Simulation summary

compound; symmetry; case; method; remark; work function φ [eV]
BaIrNiCu; R3m; (11-20) surface, 8.4 Å film; HSE06; -; 3.22
(001) Sc₃MnC₃ surface; Cmcm, orthorhombic; slab thickness = 11.7 Å; r2SCAN; -; 3.58
ScCoC₂; -; (100) surface slab, approximately 12 Å thick, with Ni on the outermost Co sites; HISS; -; 3.49
(112̄0) ZrAgAl surface; P6₃/mmc, hexagonal; slab thickness = 6.8 Å; PBEsol; -; 4.55
(100) YFePdSi₂ surface; I4̄m2, tetragonal; slab thickness = 5.9 Å; PBEsol; doubtful; 4.20
Sr2MgNiIn6; P-3m1; (10-10) surface, 12.0 Å film; PBEsol; doubtful: the cells may differ in a second way, such as a distortion that only some of them made, so their differences needn't come from the stated change; 3.20
Mg₆Ir₂Rh; -; (0001) surface slab, thickness ≈ 8 Å, indices referred to the ordered cell, Ag substituted for the outermost Mg; HISS; -; 4.15
(100) Ag₂SbF₈ surface; C2/m, monoclinic; slab thickness = 10.0 Å; BEEF-vdW; -; 7.30
(100) LaZn₅Ga₂ surface; Immm, orthorhombic; slab thickness = 10.1 Å; r2SCAN; -; 4.18
HfTiV₂Se₈; -; neutral hafnium-on-vanadium antisite defect (Hf_V) in a sheet, 36-atom host supercell; r2SCAN; doubtful; 5.54
(010) PtSeTe surface; C2/m, monoclinic; slab thickness = 6.0 Å; HSE06; -; 5.39
NiCuAl₃; -; (112̄0) surface slab, approximately 8 Å thick, with In on the outermost Al sites; r2SCAN; -; 4.25